According to r2SCAN + SOC, tetragonal MgCdSn2P4 (space group I-4) has an intrinsic electrical conductivity divided by the relaxation time at 900 K of 0.0012 ×10¹⁸ per Ω m s.